Calculated properties

According to r2SCAN meta-GGA, the (100) surface plane of tetragonal Sr2Ti2Bi2OF2 (I4/mmm, No. 139) (6.1 Å film) (remark: doubtful) has a DOS within ~0.2 eV of EF of 0.362 states/eV per atom.
At the GGA-PBEsol level, the (110) surface plane of tetragonal Mg3HfPd4 (P4/mmm, No. 123) (6.9 Å film) shows a DOS within ~0.2 eV of EF of 0.493 states/eV per atom.
According to r2SCAN meta-GGA, Cl_Te (site 1 of 3) in tetragonal MgCd5Te6 (P-4m2, No. 115) (1 in 12) (remark: doubtful) has a total magnetization of the cell of 0.259 μ_B and a max. atomic spin moment ms of 0.019 μ_B.
At the r2SCAN meta-GGA level, tetragonal Ti3VRh4 (I4/mmm, No. 139) shows a ρ of 8.627 g/cm³, a mean nearest-neighbour distance of 2.681 Å, a lattice parameter a of 5.838 Å, a cell length c of 6.847 Å, an average distance d_avg from Ti to the 12 nearest atoms of 2.761 Å and an average distance d_avg from V to the 12 nearest atoms of 2.761 Å.
At the BEEF-vdW level, a slab cut parallel to the (110) plane of Ca2Pd2In3 (about 8 Å thick (on the ordered crystal's own axes), with Ba for the outermost Ca) (remark: doubtful) shows a DOS within ~0.2 eV of EF of 0.574 states/eV per atom.
At the r²SCAN+SOC level, the (110) surface plane of tetragonal HfTa4Ir5 (P4/mmm, No. 123) (8.1 Å film) shows a DOS within ~0.2 eV of EF of 0.823 states/eV per atom.
At the PET-OMAD-S (machine-learned potential) level, monoclinic RhZn2Ga (P21/m, No. 11) shows a V/N of 13.7 Å³/atom.
At the r2SCAN meta-GGA level, Va_Se× (next to 2 Hf and 1 Ti) in a sheet of HfTiVSe6 (27-atom cell) (remark: doubtful) shows a workfunction of 5.57 eV.
According to HSE06 hybrid DFT, a neutral Ag vacancy (site 2 of 3) in Sr2Ag4ZnSn3 (P-4m2) (30-atom cell, from the pure elements) (remark: doubtful: it includes the strain energy of another functional's geometry) has an E_f of 0.76 eV.
According to HSE06 hybrid DFT, Sb_V in TiAl3-type VPt3 (1 in 8) has a DOS within ~0.4 eV of EF of 0.577 states/eV per atom, a spin polarization around the Fermi energy of 26.32 %, a total magnetization of the cell of 9.388 μ_B and a max. atomic spin moment ms of 1.938 μ_B.
At the GGA-PBEsol level, v_As× (site 1 of 2) in orthorhombic Sc4As3Se (Cmmm, No. 65) (32-atom cell) shows a DOS within ~0.4 eV of EF of 0.327 states/eV per atom.
According to HSE06 hybrid DFT, the (11-20) surface plane of trigonal HfTaCN (P3m1, No. 156) (6.2 Å film) has a DOS within ~0.2 eV of EF of 0.379 states/eV per atom.
According to MACE-MPA-0 (machine-learned potential), Nb_W (15-fold site) in orthorhombic W3CoB3 (Cmcm, No. 63) (1 in 18) has a ΔE_sub of -0.73 eV.
According to SCAN, Ge_O in scheelite-type lutetium vanadate (I41/a, No. 88) (1 in 16) has a total magnetization of the cell of 2 μ_B.
At the r²SCAN+rVV10 level, the (110) surface plane of tetragonal La4PdAg3 (P4/mmm, No. 123) (7.9 Å film) shows a specific surface energy of 1.00 J m-2.
At the GGA-PBEsol level, Ge_In in tetragonal MgIn2Ga9 (P4/mmm, No. 123) (1 in 8) (remark: doubtful) shows a ΔE_sub of 0.17 eV.
At the BLYP level, a neutral H interstitial in Sn4Ge2S3Te3 (Pm) (24-atom cell) shows a calculated largest gap near EF of 0.417 eV and a calculated E_LUMO − E_HOMO of 0.000 eV.
According to GGA-PBEsol, Au substituting for Cd in Mg2Ag3Cd3 (P-6m2) (1 in 9) (remark: doubtful) has a DOS within ~0.4 eV of EF of 0.274 states/eV per atom.
According to r2SCAN meta-GGA, Hf2MnRh (Fm-3m) has a DOS within ~0.2 eV of EF of 0.345 states/eV per atom and an average Fermi velocity of 3.310 10⁵ m/s.
According to PET-OMat-S (machine-learned potential), the (101) surface plane of tetragonal Ti2Cr (I4/mmm, No. 139) (5.8 Å film) has a specific surface energy of 2.23 J m-2.
At the PET-OMat-S (machine-learned potential) level, Nb2MoGe6 (C222) shows a lowest zone-center optical phonon frequency (negative if imaginary) of 107.0 cm^-1.
At the r2SCAN meta-GGA level, the (100) surface plane of triclinic InSeO3F (P-1, No. 2) (8.2 Å film) (remark: doubtful: it includes the strain energy of another functional's geometry) shows a specific surface energy of 0.44 J m-2.
According to PBEsol+D3(BJ), the (010) surface plane of monoclinic rubidium bisulfide (RbHS) (P21/m, No. 11) (10.1 Å film) has an ionization potential of 4.47 eV.
According to r²SCAN+SOC, the (100) surface of CoNiCu (P4/nmm) (3.7 Å film) has a calculated energy band gap of 0.00 eV.